According to RPBE//r²SCAN+rVV10, the etch reaction ZrF4(s) + en(g) → ZrF4(en)(g) (en = ethylenediamine) of ZrF4 bulk phase in C2/c (remark: only r2SCAN+rVV10 has a lab check's verdict) has an overall reaction energy per removed atom of -0.72 eV.
At the HSE06-D3(BJ)//r²SCAN+rVV10 level, the etch reaction MgF2(s) + CF3COOH(g) → MgF(CF3COO)(g) + HF(g) of MgF2 bulk phase in P42/mnm (remark: only r2SCAN+rVV10 has a lab check's verdict) shows an overall reaction energy per removed atom of 3.77 eV.
At the ωB97M-V//r²SCAN+rVV10 level, the etch reaction LaF3(s) + 2 CF3COOH(g) → LaF(CF3COO)2(g) + 2 HF(g) of LaF3 bulk phase in P-3c1 (remark: only r2SCAN+rVV10 has a lab check's verdict) shows an overall reaction energy per removed atom of 4.26 eV.
At the HSE06-D3(BJ)//r²SCAN+rVV10 level, the etch reaction FeCl2(s) + CH4(g) → FeCl(CH3)(g) + HCl(g) of FeCl2 bulk phase in C2/m (remark: only r2SCAN+rVV10 has a lab check's verdict) shows an overall reaction energy per removed atom of 4.19 eV.
At the r²SCAN+rVV10 level, the reaction Sc* + 3 F* + 2 CH3COOH(g) → Sc vacancy + ScF(CH3COO)2(g) + 2 HF(g) at a top Sc atom (originally bonded to 5 F) on ScF3(100) at its fivefold site (1.62 nm² cell) (remark: this method missed its lab check on which materials etch; includes a rearrangement of the surface; the vacancy's form may be peculiar to r2SCAN+rVV10) shows an overall reaction energy per removed atom of 4.78 eV.
At the HSE06-D3(BJ)//r²SCAN+rVV10 level, the reaction Hf* + 4 F* + 3 HNMe2(g) → Hf vacancy + HfF(NMe2)3(g) + 3 HF(g) at a top Hf atom (originally bonded to 6 F; already out on the surface, 6.3 Å from its lattice site) on surface-fluorinated monoclinic HfO2(-111) (F coverage: 18.3 atoms/nm²) (on a reconstructed surface, cell area 1.31 nm²) (remark: r2SCAN+rVV10 missed its lab check on which materials etch; the last uptake includes an O atom's return to its site; the surface has many rebuilt forms, and lower ones may exist; the surface is metastable, as it has a lower form) shows an overall reaction energy per removed atom of 5.73 eV.
According to ωB97M-V//r²SCAN+rVV10, the reaction Cu* + Br* + 2 NH3(g) → Cu vacancy + CuBr(NH3)2(g) at a top Cu atom (originally bonded to 3 Br) on CuBr(110) slab (in-plane supercell area: 1.78 nm2) (remark: not checked against measurements; the whole slab distorted, so it may not be the real surface) has an overall reaction energy per removed atom of 0.79 eV.
According to RPBE//r²SCAN+rVV10, the reaction Sn* + 4 F* + 4 CF3COOH(g) → Sn vacancy + Sn(CF3COO)4(g) + 4 HF(g) at a top Sn atom (originally bonded to 5 O and 1 F) on fluorinated (110) face of rutile-phase SnO2 carrying 9.3 fluorine atoms per square nanometer (in-plane supercell area: 1.29 nm2) (remark: r2SCAN+rVV10 missed its lab check on which materials etch; sensitive to the slab's thickness) has an overall reaction energy per removed atom of 3.27 eV.
At the RPBE//r²SCAN+rVV10 level, the etch reaction SnF4(s) + 4 Htfac(g) → Sn(tfac)4(g) + 4 HF(g) (tfac = trifluoroacetylacetonate) of bulk SnF4 in I4/mmm (remark: only r2SCAN+rVV10 has a lab check's verdict) shows an overall reaction energy per removed atom of 2.10 eV.
According to HSE06-D3(BJ)//r²SCAN+rVV10, the reaction Zn* + 2 F* + 2 N2H4(g) → Zn vacancy + ZnF2(N2H4)2(g) at a top Zn atom (originally bonded to 5 F) on ZnF2(110) slab (in-plane supercell area: 1.65 nm2) (remark: not checked against measurements) has an overall reaction energy per removed atom of 1.54 eV.
At the r²SCAN+rVV10 level, the etch reaction HfF4(s) + 3 iPrOH(g) → HfF(OiPr)3(g) + 3 HF(g) of HfF4 bulk phase in C2/c shows an overall reaction energy per removed atom of 3.95 eV.
At the r²SCAN+rVV10 level, the reaction Fe* + 3 F* + 3 Hhfac(g) → Fe vacancy + Fe(hfac)3(g) + 3 HF(g) at a top Fe atom (originally bonded to 5 F) on FeF3(01-12) (5-fold-coordinated site) (in-plane supercell area: 1.33 nm2) (remark: this method missed its lab check on which materials etch; another spin state is close in energy) shows an overall reaction energy per removed atom of 3.26 eV.
According to HSE06-D3(BJ)//r²SCAN+rVV10, the reaction Al* + 3 F* + 2 PEt3(g) → Al vacancy + AlF3(PEt3)2(g) at a top Al atom (originally bonded to 5 F) on fivefold-coordinated site on the α-AlF3 (01-12) surface (in-plane supercell area: 1.92 nm2) (remark: not checked against measurements) has an overall reaction energy per removed atom of 2.81 eV.
At the RPBE//r²SCAN+rVV10 level, the reaction Y* + 3 F* + 2 HNMe2(g) → Y vacancy + YF(NMe2)2(g) + 2 HF(g) at a top Y atom (originally bonded to 3 O and 3 F) on F-terminated bixbyite Y2O3(111) (3.1 F nm⁻²) (in-plane supercell area: 1.94 nm2) (remark: r2SCAN+rVV10 missed its lab check on which materials etch) shows an overall reaction energy per removed atom of 9.00 eV.
According to ωB97M-V//r²SCAN+rVV10, the reaction La* + 3 Cl* + 3 HNMe2(g) → La vacancy + La(NMe2)3(g) + 3 HCl(g) at a top La atom (originally bonded to 8 Cl) on LaCl3(10-10) slab (in-plane supercell area: 1.96 nm2) (remark: r2SCAN+rVV10 missed its lab check on which materials etch) has an overall reaction energy per removed atom of 9.94 eV.
According to RPBE//r²SCAN+rVV10, the reaction Ni* + 2 Cl* + H2(g) → NiHCl(g) + HCl(g) at the added Ni atom (originally bonded to 4 Cl) on NiCl2(10-14) with one added NiCl2 unit (in-plane supercell area: 1.44 nm2) (remark: r2SCAN+rVV10 missed its lab check on which materials etch; its electronic state is in doubt) has an overall reaction energy per removed atom of 1.72 eV.
According to HSE06-D3(BJ)//r²SCAN+rVV10, the etch reaction MgO(s) + 2 HCl(g) + 2 PEt3(g) → MgCl2(PEt3)2(g) + H2O(g) of bulk MgO in Fm-3m (remark: only r2SCAN+rVV10 has a lab check's verdict) has an overall reaction energy per removed atom of -0.86 eV.